Simulation summary

CuNb4Se6Te2 in C2/m
functional: r2SCAN+D4
interlayer slip barrier per unit area: 2.31 meV/Å^2
sliding barrier ΔE_slide (larger value if there are two inequivalent gaps): 2.31 meV/Å^2